DFT results

[r2SCAN on HSE06 geometries] monoclinic HfO2 [P21/c], C on O's site next to Ti on Hf's site, charge +1, spin 1/2, on the O site with 3 Hf at a mean 2.08 Å, about C1 symmetry, nucleus: O with 3 Hf at 2.03 to 2.13 Å, 2.82 Å from the atom with the most spin (remark: this charge is never the stable one; in a test radical the isotropic part was over 25% off the all-electron value): a_iso(¹⁷O) = -19.4 MHz, ¹⁷O dipolar hyperfine coupling T (A∥ = a_iso + 2T) = -4.99 MHz
[DD-PBE0 on HSE06 geometries] α-Al2O3 [R-3c], Ca on Al's site next to Si on Al's site, charge -1, spin 1/2, about C1 symmetry, nucleus: O with 1 Si at 1.75 Å and 3 Al at 1.87 to 2.15 Å, 1.75 Å from the atom with the most spin (remark: this charge is never the stable one): a_iso(¹⁷O) = -108 MHz, ¹⁷O dipolar hyperfine coupling T (A∥ = a_iso + 2T) = -8.47 MHz, ¹⁷O quadrupole coupling constant = -3.23 MHz, atomic spin population (Voronoi partitioning) = 0.057 electrons
[PBEsol on HSE06 geometries] HfZrO4 [Pc], Y on Zr's site next to interstitial H, polar orthorhombic phase, Hf and Zr in alternate (001) planes, charge +1, spin 1/2, about C1 symmetry, nucleus: O with 2 Hf at 2.10 to 2.15 Å, 1 O at 2.34 Å and 1 Y at 2.40 Å, with the most spin (remark: a lower, rearranged state exists): a_iso(¹⁷O) = -27.5 MHz, ¹⁷O dipolar hyperfine coupling T (A∥ = a_iso + 2T) = -69.0 MHz, ¹⁷O quadrupole coupling constant = -6.90 MHz, atomic spin population (Voronoi partitioning) = 0.454 electrons
[r2SCAN on HSE06 geometries] zircon-type HfSiO4, cobalt atom occupying a hafnium lattice site, charge 0, spin 5/2, about Cs symmetry, nucleus: O with 1 Si at 1.63 Å, 1 Co at 2.08 Å and 1 Hf at 2.25 Å, 2.08 Å from the atom with the most spin, mean of 2 alike (remark: in a test radical the isotropic part was over 25% off the all-electron value): a_iso(¹⁷O) = -19.1 MHz, ¹⁷O dipolar hyperfine coupling T (A∥ = a_iso + 2T) = -2.94 MHz
[DD-PBE0 on HSE06 geometries] A-type La2O3, yttrium atom occupying a lanthanum lattice site, charge -1, spin 1/2, about Cs symmetry, nucleus: O with 1 Y at 2.28 Å and 3 La at 2.30 to 2.35 Å, 4.57 Å from the atom with the most spin (remark: the defect's images may have set the spin's place): a_iso(¹⁷O) = -2.06 MHz, ¹⁷O dipolar hyperfine coupling T (A∥ = a_iso + 2T) = -3.50 MHz, ¹⁷O quadrupole coupling constant = 0.89 MHz, atomic spin population (Voronoi partitioning) = 0.063 electrons
[r2SCAN on HSE06 geometries] β-Ga2O3 [C2/m], potassium atom occupying a gallium lattice site, charge +2, spin 2, on the Ga site with 4 O at a mean 1.84 Å, about C1 symmetry, nucleus: O with 2 Ga at 1.85 to 1.87 Å and 1 K at 2.29 Å, 3.77 Å from the atom with the most spin (remark: a lower, rearranged state exists; the ground state is unsure; in a test radical the isotropic part was over 25% off the all-electron value): a_iso(¹⁷O) = -24.9 MHz, ¹⁷O dipolar hyperfine coupling T (A∥ = a_iso + 2T) = -24.1 MHz
[r2SCAN on HSE06 geometries] rutile TiO2, platinum atom occupying a titanium lattice site, charge +2, spin 1, about C1 symmetry, nucleus: O with 1 Pt at 1.96 Å and 2 Ti at 1.97 to 1.99 Å, 2.52 Å from the atom with the most spin, mean of 2 alike (remark: in a test radical the isotropic part was over 25% off the all-electron value): a_iso(¹⁷O) = -5.39 MHz, ¹⁷O dipolar hyperfine coupling T (A∥ = a_iso + 2T) = -8.80 MHz
[r2SCAN on HSE06 geometries] argutite (GeO2), molybdenum atom occupying a germanium lattice site, charge 0, spin 1, about D2h symmetry, nucleus: O with 2 Ge at 1.87 Å and 1 Mo at 1.97 Å, 1.97 Å from the atom with the most spin, mean of 2 alike (remark: in a test radical the isotropic part was over 25% off the all-electron value): a_iso(¹⁷O) = 2.83 MHz, ¹⁷O dipolar hyperfine coupling T (A∥ = a_iso + 2T) = 1.61 MHz
[HSE] cubic Y2O3 [Ia-3], cobalt atom occupying an yttrium lattice site, charge -2, spin 1, on the Y site with 6 O at a mean 2.28 Å, about C1 symmetry, nucleus: O with 1 Co at 2.09 Å and 3 Y at 2.22 to 2.29 Å, 2.09 Å from the atom with the most spin: a_iso(¹⁷O) = -7.25 MHz, ¹⁷O dipolar hyperfine coupling T (A∥ = a_iso + 2T) = -1.60 MHz, ¹⁷O quadrupole coupling constant = -2.06 MHz, η = 0.26, atomic spin population (Voronoi partitioning) = 0.015 electrons, integrated s spin density inside the atomic PAW sphere = 0.002 electrons
[r2SCAN on HSE06 geometries] cassiterite (SnO2), nitrogen atom occupying an oxygen lattice site next to an indium atom occupying a tin lattice site, charge +3, spin 1/2, about C1 symmetry, nucleus: O with 1 N at 1.34 Å and 2 Sn at 2.16 to 2.35 Å, 1.34 Å from the atom with the most spin (remark: in a test radical the isotropic part was over 25% off the all-electron value): a_iso(¹⁷O) = -34.9 MHz, ¹⁷O dipolar hyperfine coupling T (A∥ = a_iso + 2T) = -36.3 MHz
[DD-PBE0 on HSE06 geometries] ZnO, sodium atom occupying a zinc lattice site next to a copper atom occupying a zinc lattice site, charge -1, spin 1/2, about Cs symmetry, nucleus: O with 3 Zn at 1.96 to 1.98 Å and 1 Cu at 1.99 Å, 1.99 Å from the atom with the most spin: a_iso(¹⁷O) = -4.27 MHz, ¹⁷O dipolar hyperfine coupling T (A∥ = a_iso + 2T) = -4.83 MHz, ¹⁷O quadrupole coupling constant = -0.66 MHz, atomic spin population (Voronoi partitioning) = 0.024 electrons
[DD-PBE0 on HSE06 geometries] tetragonal TiSrO3, silver atom occupying a titanium lattice site, charge 0, spin 1/2, about C1 symmetry, nucleus: O with 1 Ti at 1.87 Å, 1 Ag at 2.10 Å and 3 Sr at 2.57 to 2.78 Å, 2.1 Å from the atom with the most spin (remark: this charge is never the stable one; some of the distortion may be the host's own): a_iso(¹⁷O) = -80.1 MHz, ¹⁷O dipolar hyperfine coupling T (A∥ = a_iso + 2T) = -34.0 MHz, ¹⁷O quadrupole coupling constant = -4.99 MHz, atomic spin population (Voronoi partitioning) = 0.208 electrons
[HSE] ZrSiO4 [I41/amd], N on O's site, charge +3, spin 1, about C1 symmetry, nucleus: O with 1 Si at 1.63 Å and 2 Zr at 2.17 to 2.23 Å, 2.95 Å from the atom with the most spin (remark: this charge is never the stable one; a lower, rearranged state exists): a_iso(¹⁷O) = -1.96 MHz, ¹⁷O dipolar hyperfine coupling T (A∥ = a_iso + 2T) = -1.41 MHz, ¹⁷O quadrupole coupling constant = -2.49 MHz, η = 0.81, atomic spin population (Voronoi partitioning) = 0.014 electrons, integrated s spin density inside the atomic PAW sphere = 0.001 electrons
[DD-PBE0 on HSE06 geometries] MgO, scandium atom occupying a magnesium lattice site next to a fluorine atom occupying an oxygen lattice site, charge 0, spin 1, about Cs symmetry, nucleus: O with 6 Mg at 2.10 to 2.14 Å, 3.59 Å from the atom with the most spin, mean of 2 alike (remark: the ground state is unsure): a_iso(¹⁷O) = -16.9 MHz, ¹⁷O dipolar hyperfine coupling T (A∥ = a_iso + 2T) = -1.06 MHz, ¹⁷O quadrupole coupling constant = 0.28 MHz, atomic spin population (Voronoi partitioning) = 0.020 electrons